Gd3MgHO5 (Cmc21), (021) surface by r2SCAN → specific surface energy 1.22 J/m^2
NaYSn (P-62m) by r2SCAN → formation energy per atom -0.50 eV/atom
SnTe (stannous telluride) (P2_13, #198), (111) face by r²SCAN+rVV10 → specific surface energy 0.40 J/m^2
Sc2Ga4O9 (P63/mcm), (10-14) surface by r2SCAN → specific surface energy 1.44 J/m^2